Simulation summary

compound; space group; case; functional; remark; isotropic ²⁷Al hyperfine coupling a [MHz]; axial ²⁷Al hyperfine coupling b (A∥ = a + 2b) [MHz]
α-aluminum oxide; R-3c, #167; C-for-O substitution (C(O)), charge +3, spin 1/2, about C1 symmetry, nucleus: Al with 5 O at 1.85 to 1.97 Å and 1 C at 2.18 Å, 2.18 Å from the atom with the most spin; PBEsol on HSE06 geometries; the isotropic part lacks core polarization; 20.2; 5.79
wurtzite AlN; P63mc; interstitial H next to interstitial H, charge -1, spin 1/2, about C3v symmetry, nucleus: Al with 4 N at 1.84 to 1.91 Å, 3.97 Å from the atom with the most spin, mean of 3 alike; DFT-HSE06; "this charge is never the stable one; the isotropic part lacks core polarization"; 40.7; 3.86